First-principles data

Task: estimate the PBEsol result for La₂Sc₂Si₂N in I4/mmm.
Answer: calculated band gap 0.0 eV

Q: What does HSE06 give for Yb₆LuScO₂ in Fm-3m?
A: The calculated band gap is 0.0 eV.

Q: What does TPSSh give for Ca2SnSe2S in Imm2 (+2.25% biaxial strain in the (001) plane)?
A: The calculated band gap is 1.9 eV.

Task: estimate the HSE06 result for Sn2Se3S in Fmm2 (on the lattice of Pb2Se3S).
Answer: calculated band gap 0.0 eV

Q: What does LDA give for WTi in Fd-3m?
A: The calculated band gap is 0.0 eV.

Task: estimate the r2SCAN+D3(BJ)-ATM result for Ag₂S in P2₁2₁2₁.
Answer: calculated band gap 0.0 eV
Experimentally, Ag2S (P21/c) has a band gap of 1.1 eV (approximate).

Q: What does HSE06 give for La₂InSi in Fm-3m?
A: The calculated band gap is 0.0 eV.

Task: estimate the RS-DDH result for CsYSe2 in P-3m1.
Answer: calculated band gap 3.1 eV

Task: estimate the r2SCAN result for MnIn in P6/mmm (+2% axial strain along [11-20] at fixed cross-section).
Answer: calculated band gap 0.0 eV

Task: estimate the evGW0@r2SCAN result for CaMgGe in F-43m.
Answer: calculated band gap 1.2 eV

Task: estimate the HSE06 result for GaAlN2 in Cm (+0.75% uniaxial strain along [100]).
Answer: calculated band gap 4.2 eV

Task: estimate the HSE06 result for RbCdF₂Br in P4mm.
Answer: calculated band gap 4.2 eV